Within HSE12s, orthorhombic Co₉CuPd₂ (Immm) (remark: doubtful: the cell isn't fully relaxed) is found to have an atomic volume of 13.5 A^3/atom.
Rb2KTlI4 (P2/m) was studied in DFT-LDA, where its atomic volume equals 41.9 A^3/atom.
monoclinic In₃Ga₃Sb₂As₂P₂ (Cm) was studied in r²SCAN+D3(BJ)-ATM, where its atomic volume equals 26.2 A^3/atom.
Within vdW-DF3-opt1, monoclinic ordered Ba₀.₅Sr₀.₅Ge₂As₂ (P2/m) is found to have an atomic volume of 24.5 A^3/atom.
tetragonal FrRbK₂OBr₂ (I4mm) was studied in DFT (r2SCAN), where its atomic volume equals 35.3 A^3/atom.
monoclinic PbGeSi₄ (Cm) was studied in DFT (PBEsol), where its atomic volume equals 23.1 A^3/atom.
cubic Fr₂LuAgBr₆ (Fm3̄m) was studied in PET-MAD-S 1.6 (machine-learned potential), where its atomic volume equals 35.2 A^3/atom.
orthorhombic ordered In₀.₈Ga₀.₂P₀.₆Sb₀.₄ (Imm2) was studied in DFT (PBEsol), where its atomic volume equals 27.7 A^3/atom.
orthorhombic Sn₂Se (Cmcm) (at a pressure of 2 GPa) was studied in DFT-LDA, where its atomic volume equals 28.8 A^3/atom.
rhombohedral Nb₂GaC (R3m) was studied in vdW-DF2, where its atomic volume equals 15.4 A^3/atom.
RbKNaP (P63mc) was studied in DFT (r2SCAN), where its atomic volume equals 32.1 A^3/atom.
Within r²SCAN+SOC, hexagonal HfCuIn (P6₃mc) is found to have an atomic volume of 18.5 A^3/atom.